| Compound | Space group | Theory | Result |
|---|---|---|---|
| K3AgZn2F9 | P-3m1 | DFT-r2SCAN | nearest-neighbour Zn–F distance 1.99 angstrom; nearest-neighbour Ag–F distance 2.20 angstrom; nearest-neighbour K–F distance 2.90 angstrom |
| K3TlIn2I6 | C2/m | r2SCAN+rVV10 | nearest-neighbour In–I distance 3.48 angstrom; nearest-neighbour K–I distance 3.48 angstrom; nearest-neighbour Tl–I distance 3.50 angstrom |
| Pd3AuSn | C2/c | DFT-r2SCAN | nearest-neighbour Pd–Sn distance 2.75 angstrom; nearest-neighbour Pd–Au distance 2.77 angstrom |
| Ca2Pt8Si | Amm2 | DFT-r2SCAN | nearest-neighbour Pt–Si distance 2.23 angstrom; closest Pt–Pt contact distance 2.64 angstrom; nearest-neighbour Ca–Pt distance 3.03 angstrom |
| Y4Co3Ni | Pmm2 | DFT-r2SCAN | closest Co–Co contact distance 2.24 angstrom; nearest-neighbour Co–Ni distance 2.36 angstrom; nearest-neighbour Y–Co distance 2.88 angstrom; nearest-neighbour Y–Ni distance 2.90 angstrom |
| Ni2ZnB | C2/m | DFT-r2SCAN | closest B–B contact distance 1.86 angstrom; nearest-neighbour Ni–B distance 1.99 angstrom; nearest-neighbour Zn–B distance 2.48 angstrom |
| MgH10As4O16 | P-1 | r2SCAN+rVV10 | nearest-neighbour H–O distance 0.98 angstrom; nearest-neighbour As–O distance 1.65 angstrom; nearest-neighbour Mg–O distance 2.05 angstrom |
| ordered Rb0.5Li0.5CeS2 | Cmcm | r2SCAN+rVV10 | nearest-neighbour Li–S distance 2.39 angstrom; nearest-neighbour Ce–S distance 2.82 angstrom; nearest-neighbour Rb–S distance 3.34 angstrom |
| Nd3RuO7 | Amm2 | DFT-r2SCAN | nearest-neighbour Ru–O distance 1.92 angstrom; nearest-neighbour Nd–O distance 2.28 angstrom |
| C20H12CuN2O4 | C2/c | r2SCAN+rVV10 | nearest-neighbour H–C distance 1.08 angstrom; nearest-neighbour C–O distance 1.24 angstrom; nearest-neighbour N–C distance 1.32 angstrom; closest C–C contact distance 1.37 angstrom; nearest-neighbour Cu–O distance 1.94 angstrom |
| V6Mn5Si | Immm | DFT-r2SCAN | nearest-neighbour V–Mn distance 2.57 angstrom; nearest-neighbour V–Si distance 2.60 angstrom |
| Y5Te4S | I4/mmm | r2SCAN+rVV10 | nearest-neighbour Y–S distance 2.62 angstrom; nearest-neighbour Y–Te distance 3.01 angstrom |
| Sr5Ag2Sn | I4/mcm | DFT-r2SCAN | closest Ag–Ag contact distance 2.79 angstrom; nearest-neighbour Sr–Ag distance 3.40 angstrom; nearest-neighbour Sr–Sn distance 3.58 angstrom |
| IrPt4Cu3 | I4/mmm | DFT-r2SCAN | nearest-neighbour Pt–Cu distance 2.66 angstrom; nearest-neighbour Ir–Pt distance 2.70 angstrom |
| Sc5Mg4Cu | P4/mmm | DFT-r2SCAN | nearest-neighbour Sc–Cu distance 2.84 angstrom; nearest-neighbour Sc–Mg distance 3.11 angstrom |
| Pd12CuB4 | Im-3 | DFT-r2SCAN | nearest-neighbour Pd–B distance 2.08 angstrom; nearest-neighbour Pd–Cu distance 2.79 angstrom |
| C3H5BrN2O | P2_1/c | r2SCAN+rVV10 | nearest-neighbour H–N distance 1.02 angstrom; nearest-neighbour H–O distance 1.02 angstrom; nearest-neighbour C–H distance 1.08 angstrom; nearest-neighbour C–N distance 1.33 angstrom; nearest-neighbour H–Br distance 2.06 angstrom |
| Fr2UO2S2 | C2/m | r2SCAN+rVV10 | nearest-neighbour U–O distance 1.83 angstrom; nearest-neighbour U–S distance 2.73 angstrom; nearest-neighbour Fr–O distance 3.09 angstrom |
| La2CoZnC | P4/mmm | DFT-r2SCAN | nearest-neighbour Co–C distance 1.82 angstrom; nearest-neighbour La–C distance 2.70 angstrom; nearest-neighbour La–Zn distance 3.25 angstrom |
| scottyite (BaCu2Si2O7) | - | r2SCAN+U | nearest-neighbour Si–O distance 1.61 angstrom; nearest-neighbour Cu–O distance 1.92 angstrom; nearest-neighbour Ba–O distance 2.72 angstrom |
| BePuO4(OH) | C2/c | DFT-r2SCAN | nearest-neighbour O–H distance 0.97 angstrom; nearest-neighbour Be–O distance 1.62 angstrom; nearest-neighbour Pu–O distance 1.87 angstrom |
| Hf2Ni3Al9 | C2/c | DFT-r2SCAN | nearest-neighbour Ni–Al distance 2.38 angstrom; nearest-neighbour Hf–Al distance 2.85 angstrom |
| Pd2PtAu | R3m | DFT-r2SCAN | closest Au–Au contact distance 2.79 angstrom; closest Pd–Pd contact distance 2.79 angstrom; closest Pt–Pt contact distance 2.79 angstrom |
| KCo2F6 | C2/m | r2SCAN+U | nearest-neighbour Co–F distance 1.97 angstrom; nearest-neighbour K–F distance 2.66 angstrom |